crystal  space group  case  theory  remark  result
Ca2Mg2CuSe5  Imm2  -  HSE06  -  density of states N(E) averaged over approximately EF ± 0.4 eV 0.235 states/eV per atom
TiRuIrSn  I-4m2  neutral point defect Ru_Sn, 32-atom simulation cell  r2SCAN+SOC  -  density of states N(E) averaged over approximately EF ± 0.4 eV 0.364 states/eV per atom
SrBi2O4  C2/m  Pd substituting for Bi (site 2 of 2), 25% Pd  rVV10  doubtful: the moment doesn't fit the electron count, so bands are partly filled on this k-mesh  total spin moment per cell 0.800 μB; maximum local spin moment 0.283 μB
Al3As2Sb  P63mc  -  MACE-MPA-0+D3(BJ) (machine-learned potential)  -  V/N 24.5 Å^3/atom
Cu2ZnSiSSe3  Cm  -  PBEsol  -  V/N 19.9 Å^3/atom
MgZrGa2  P4/mmm  neutral point defect Zr_Mg, relative to the pure elements, supercell of 32 atoms  MACE-MPA-0 (machine-learned potential)  -  defect formation energy 0.10 eV
In2GaAl3N6  Pm  -  PET-OMat-S (machine-learned potential)  -  formation enthalpy -0.75 eV atom⁻¹
Pt2PdCu3  P4/mmm  -  MACE-MPA-0 (machine-learned potential)  -  V/N 13.8 Å^3/atom